DFT results

Calculations on Ba(N3)I [I4/mmm] with HSE06 hybrid DFT yield a theoretical direct gap Eg^dir of 4.74 eV.